[PBEsol on HSE06 geometries] Si, interstitial boron atom (B(i)), charge 0, spin 1/2, about Cs symmetry, nucleus: Si with 4 Si at 2.33 to 2.36 Å, 3.26 Å from the atom with the most spin (remark: this charge is never the stable one; the isotropic part lacks core polarization): isotropic ²⁹Si hyperfine coupling a = -59.8 MHz, axial ²⁹Si hyperfine coupling b (A∥ = a + 2b) = -13.5 MHz